Simulation summary

ωB97X-D3(BJ) gives gaseous Ag(O2CH) (name: (formato)silver) an Ag–O distance (center to ligand) of 2.303 Å and an angle O-Ag-O of 58 °. PBEsol on HSE06 geometries gives a Si dangling bond (backed by two Si and one O) (charge 0; spin moment 1 μB; 0.6 Å into the Si from the Si/SiO2 interface at the channel's upper face; nearest its centre are Si at 0.0 Å, O at 1.7 Å and Si at 2.3 Å) in a stack of Hf₀.₅Zr₀.₅O₂ on Si(001) with an interfacial SiO₂ layer (remark: atoms' shifts narrowly missed their lab check; one small model of the interface) a defect-induced initial-state Si 2p core-level shift for one atom 0.0 Å from the defect center of 0.19 eV, a defect-induced initial-state O 1s core-level shift for one atom 1.7 Å from the defect center of 0.02 eV, a defect-induced Si 2p XPS binding energy shift in the initial-state approximation, averaged over 2 atoms located 2.3 Å from the center of the defect of 0.09 eV, a defect-induced initial-state O 1s core-level shift for one atom 3.1 Å from the defect center of 0.08 eV, a defect-induced initial-state Si 2p core-level shift for one atom 3.2 Å from the defect center of -0.03 eV and a defect-induced initial-state O 1s core-level shift for one atom 3.4 Å from the defect center of 0.04 eV. ωB97X-D3(BJ) predicts that gaseous Ga(CH2SiMe3)Cl2 (name: dichloro(trimethylsilylmethyl)gallium) has a vibrational zero-point energy of 3.853 eV. r²SCAN+rVV10 predicts that P21/c ZrO₂ with 6.25% Sr on the cation sublattice, 3.12% compensating vacancies on the O sublattice and sequential dopant filling of adjacent (010) cation planes (indexed in the polar cell) (Zr₃₀Sr₂O₆₂ supercell, cell shape and volume relaxed to zero stress) has an orientationally averaged static dielectric constant, clamped cell of 20.0, a minimum principal static dielectric constant (clamped, constant strain) of 16.7, a middle principal static relative permittivity at fixed strain of 21.2 and a highest principal static relative permittivity at constant strain of 22.1. r²SCAN+rVV10 predicts that tetragonal (P42/nmc) Hf0.5Zr0.5O2 with Al on 12.5% of the cation sites and compensating vacancies on 3.12% of the O sites (clamped to the polar phase's (111) plane at 0% biaxial strain, in its own lowest orientation, one quasi-random Hf14Zr14Al4O62 cell) (remark: not checked against measurements; the tetragonal cell is distorted, and is tetragonal only on average) has a computed energy gap (counting any defect levels) of 4.32 eV. PBE0-D3(BJ) predicts that the gas-phase reaction HfCl3(O2CH) → HfHCl3 + CO2 (remark: not checked against measurements; the saddle lies below the separated products) has a ΔH‡_298K for a single step of 171.0 kJ/mol and an entropy change from reactants to transition state at 298 K and 1 bar, one step of -2 J/(mol K). HSE predicts that interstitial Fe in monoclinic HfO2 (P21/c) (charge +3, spin 3/2, about Ci symmetry, nucleus: Hf with 7 O at 2.02 to 2.24 Å and 1 Fe at 2.59 Å, 2.59 Å from the atom with the most spin, mean of 2 alike) has a spin density integrated over the atom's Voronoi cell of -0.006 electrons and a d-projected spin magnetization within the atom's PAW sphere of -0.005 electrons. r²SCAN+rVV10 predicts that a loss peak (mostly the Ge-H stretch of GeH bonded to Ge and two Si) in the infrared difference spectrum (after less before, reacting groups only, field normal to the surface, 20 cm-1 line width) of the step H* + H* → H2(g) (at the two atoms of one dimer (Ge-H and Ge-H)) on otherwise pristine 2×1-reconstructed silicon (001) surface (in-plane cell area of 2.4 nm²) (remark: not checked against measurements; this method's intensities are noisy on Si and Ge, and weak ones by twofold or more; the product may have lower forms) has a per-cell reduction in infrared intensity IIR, from peak height as a single-line equivalent of 41 km/mol.